Computed values

- Ti<sub>3</sub>Nb<sub>3</sub>Sn<sub>2</sub> [R32]: r2SCAN meta-GGA (remark: the magnetic order is undecided) magnetic moment 0.22 μB/atom
- Ca<sub>2</sub>MnPt<sub>2</sub> [Immm]: r2SCAN meta-GGA magnetic moment 0.00 μB/atom
- K-struvite (KMgPO<sub>4</sub>·6H<sub>2</sub>O): r2SCAN meta-GGA magnetic moment 0.00 μB/atom
- TiFePt<sub>2</sub> [I4/mmm]: r2SCAN meta-GGA magnetic moment 0.67 μB/atom